- α-cristobalite SiO₂(101) slab bearing 4.9 single silanols (≡Si-OH) per square nanometer of surface, band of the C-C stretch of CH bonded to two C and Ru (mixed with the bend of CH bonded to two C and Ru; the higher in wavenumber of 2 such; 2 modes per cell) at the reacting site before the step O-Ru(C5H5)(CO)2* + H2O → O-Ru(OH)(CO)2* + CpH (earlier: RuCpEt(CO)2 binds at O-H and loses Et as C2H6), 1.6 nm² cell: rev-vdW-DF2 ⟨d⟩ of the stretching bonds 1.433 Å